First-principles data

rhombohedral KTl2AsBr6 (No. 148) by r2SCAN+rVV10 → formation energy per atom -0.93 eV per atom
monoclinic Ti4Se5S (No. 12) by r2SCAN → formation energy per atom -1.32 eV per atom
orthorhombic YZrCu intermetallic (No. 63) by r2SCAN → formation energy per atom -0.07 eV per atom
trigonal Y2SiI2 (No. 164) by r2SCAN+rVV10 → formation energy per atom -1.35 eV per atom